- NiU3O10 (P-1): r2SCAN+U valence-band hole effective mass at an angle of 11° to a 3.9 mₑ, hole effective mass m_h* at 28° from the b* axis 11 mₑ, hole eff. mass (11° from ab-plane normal) 19 mₑ